With r2SCAN, we obtain for a Br atom occupying an O lattice site (2-fold site) in benitoite-type BaSi$_{4}$O$_{9}$ (1 in 18) a net spin magnetic moment per cell of 1 μ_B and a largest atomic spin magnetic moment of 0.101 μ_B.
Calculations on a Cl atom occupying a Se lattice site (site 1 of 4) in YPSe$_{4}$ (space group P-1) (1 in 16) with rVV10 yield a net spin magnetic moment per cell of 1 μ_B and a largest atomic spin magnetic moment of 0.198 μ_B.
With r2SCAN, we obtain for substitutional P on the S site (PS) in Hg3SSeTe (space group #44) (1 of 5 replaced) (remark: doubtful) a net spin magnetic moment per cell of 0.499 μ_B and a largest atomic spin magnetic moment of 0.085 μ_B.
With r2SCAN+rVV10, we obtain for an Al atom occupying a Sn lattice site in orthorhombic cadmium orthostannate (1 in 4) a net spin magnetic moment per cell of 1 μ_B and a largest atomic spin magnetic moment of 0.183 μ_B.